Formula & Space group & Case & Method & Remark & Result \\
\hline
VFePt2 & Pmmn & - & r²SCAN & doubtful: it includes the strain energy of another functional's geometry & E_f -0.50 eV atom⁻¹ \\
cubic In2Ge2O7 & - & Te on the O site (2-fold site), 1 in every 28 substituted & r²SCAN & - & substitutional energy 8.11 eV \\